Calculations on Sr2TbPaO6 (space group P21/c) with r²SCAN (remark: 4f levels left out) yield a formation energy E_f calculated with spin–orbit coupling (SOC) of -3.653 eV/atom.